First-principles data

GFN1-xTB (tight binding) predicts that BiGa$_3$N$_4$ (Pm, #6) has a volume of 14.4 Å³/atom.
PBE predicts that TiWAl$_2$ (Pmmm, #47) ([001], [010] shear strain component = +6.75%) has a density of states within about 0.2 eV of the Fermi level of 0.528 states/eV per atom and a mean Fermi velocity of 4.117 10⁵ m/s.
PBEsol predicts that cubic GeTiO$_3$ has a lowest optical phonon at the zone centre (negative if imaginary) of -242.5 cm⁻¹, a mean electronic relative permittivity of 9.740, a long-wavelength refractive index (mean over directions) of 3.121 and a birefringence (extraordinary less ordinary index) of 0.000.
PBE+D3(BJ) predicts that ordered W$_{0.5}$Mo$_{0.5}$Se$_2$ (P-6m2, #187) (under biaxial strain of +4.5% in the (0001) plane) has an energy relative to the unstrained cell of 51.32 meV/atom and a mean in-plane stress, positive in tension of 8.691 GPa.
PBE predicts that ordered Al$_{0.5}$Ga$_{0.5}$F$_3$ (R-3, #148) has a static dielectric constant of 5.8.
PBE predicts that half-Heusler DyPdBi (remark: not the ground state) has a formation energy of -0.86 eV/atom.
r²SCAN gives ordered Mg$_{0.5}$Hg$_{0.5}$O (P3m1, #156) a formation energy of -1.52 eV/atom.
PBEsol+SOC predicts that an isolated sheet of ordered Hf$_{0.75}$Ti$_{0.25}$SeTe (remark: doubtful) has a work function of 4.93 eV.
LDA gives Sr$_2$BiNbO$_6$ (P4/mmm, #123) a density of states within about 0.2 eV of the Fermi level of 0.124 states/eV per atom.
PBE gives NaAu$_2$ (Fd-3m, #227) (remark: without LO-TO splitting) a highest zone-center phonon frequency of 191 cm-1.
PBE predicts that ZrCo$_3$B$_2$ (P6/mmm, #191) has a formation energy of -0.57 eV/atom.
SCAN gives In$_5$ScN$_6$ (P31m, #157) (lattice fixed to that of In$_5$AlN$_6$) a hole mass (harmonic mean over directions) of 0.422 m_e.